Computed values

monoclinic LiBi3S5 (No. 12) / r²SCAN / number of 6s electrons per bismuth atom in filled states: 1.9 / centre of gravity of the occupied Bi 6s states with respect to the top of the valence band: -9.93 eV / number of 6p electrons per bismuth atom in filled states: 2.2 / number of 3p electrons per sulfur atom in filled states: 4.7 / centre of gravity of the occupied S 3p states with respect to the top of the valence band: -2.12 eV
hexagonal DyCuAl (No. 189) / r²SCAN / Dy 5d contribution to N(EF) in states per eV per Dy atom: 0.91 / Cu 3d contribution to N(EF) in states per eV per Cu atom: 0.095 / Al 3p contribution to N(EF) in states per eV per Al atom: 0.53
triclinic C10H24Cl3CuN (No. 2) / r²SCAN+rVV10 / average Bader volume per N atom: 8.4 Å3 / average Bader volume per H atom: 6.3 Å3 / average Bader volume per Cu atom: 13.3 Å3 / average Bader volume per C atom: 8.7 Å3 / average Bader volume per Cl atom: 30.2 Å3
orthorhombic Y4SbS3 (No. 65) / r²SCAN / closest Y–S contact distance: 2.73 Å / closest Y–Sb contact distance: 2.98 Å
orthorhombic BaNi2Ge2 (No. 62) / r²SCAN / bare plasma frequency ωpl: 2.38 eV / square root of the mean-square Fermi velocity: 3.56 ×10⁵ m/s / interconnect figure of merit ρλ: 35.8 ×10⁻¹⁶ Ω m² / ħω_p,min: 1.96 eV / largest principal plasma frequency: 3.01 eV / ρ0λ along the best axis: 27.2 ×10⁻¹⁶ Ω m²
trigonal V6C2N (No. 164) / r²SCAN / density of states at the Fermi energy: 0.44 per eV per atom
HfFeRuGa (I-4m2) / r²SCAN / bare plasma frequency ωpl: 1.63 eV / square root of the mean-square Fermi velocity: 2.88 ×10⁵ m/s / interconnect figure of merit ρλ: 67.4 ×10⁻¹⁶ Ω m² / ħω_p,min: 1.08 eV / largest principal plasma frequency: 1.85 eV / ρ0λ along the best axis: 53.2 ×10⁻¹⁶ Ω m²
PbFCl-type SrClF / HSE / computed direct gap Eg^dir: 7.36 eV / computed band gap including spin-orbit coupling: 7.32 eV
monoclinic C8H2CdCl2O4 (No. 14) / r²SCAN+rVV10 / average Bader charge of Cd: 1.43 e / average Bader charge of H: 0.13 e / average Bader charge of C: 0.46 e / average Bader charge of O: -1.24 e / average Bader charge of Cl: -0.19 e
tetragonal LuB2C2 (No. 127) / r²SCAN / wavelength of the dip in R(λ): 440 nm / dip reflectance: 22 %
rhombohedral HfZrN2 (No. 166) / r²SCAN / computed electronic band gap: 0.0 eV
trigonal Tl3BiPa2O9 (No. 164) / r²SCAN / closest Bi–O contact distance: 2.12 Å / closest Pa–O contact distance: 2.17 Å / closest Tl–O contact distance: 3.04 Å
orthorhombic FeTiO3 (No. 63) / r²SCAN+U / electron DOS mass mde: 2.9 m_e / conduction band effective density of states Nc at 300 K: 1.3e+20 cm⁻³ / energy difference from the first conduction band to the next with the same spin: 0.03 eV / mh*: 25 m_e / mdh*: 22 m_e / effective DOS Nv (T = 300 K): 2.5e+21 cm⁻³
tetragonal Ca2InGe2 (No. 127) / r²SCAN / average Bader volume per Ca atom: 14.7 Å3 / average Bader volume per In atom: 31.2 Å3 / average Bader volume per Ge atom: 29.8 Å3
Sr3Zn2Ga4 (P-6m2) / r²SCAN / density of states at the Fermi energy: 0.54 per eV per atom
orthorhombic Cs2NbTe3 (No. 63) / r²SCAN+rVV10 / computed direct gap Eg^dir: 0.80 eV / computed band gap including spin-orbit coupling: 0.73 eV